Simulation summary

With vdW-DF-cx, we obtain for In3B4N4P3 (space group R3m, #160) a DOS near EF (about ±0.4 eV) of 0.127 states/eV per atom. With DFT (PBEsol), we obtain for SnCd5S3Te3 (space group Cm) a DOS near EF (about ±0.4 eV) of 0.179 states/eV per atom.